DFT results

formula	symmetry	case	functional	remark	result
beta-Si3N4	P6_3/m, #176	Ge incorporated on the Si sublattice paired with H at an interstitial site, net spin 1 μB at charge -2 and 0 μB at charge -3, in a metastable form at charge -3	r²SCAN	it has rearranged away from the named sites; one charge is never the lowest (negative U); the pair isn't bound at some charges; one charge would lose its carrier to a band	configuration coordinate displacement ΔQ for the -2/-3 transition 2.07 amu^½ Å; ΔR_max between charge states -2 and -3 0.19 Å
interstitial H near the interface of ZrO2/SiO2 on Si(001)	-	1.6 Å into the amorphous ZrO2 from interface 3, the second interface of SiO2 with ZrO2, bonded to 1 O at charge +1, bonded to 2 Zr at charge -1	HSE06	one site in one model; the glass itself may hold the carrier; its depth differs with its charge; this method missed its lab check; includes rebonding	configuration coordinate displacement ΔQ for the +1/-1 transition 8.7 amu^½ Å